Computed values

When LiNdS2 (R-3m) is calculated with HSE06 hybrid DFT (remark: 4f levels left out), the calculated smallest direct gap is 3.51 eV.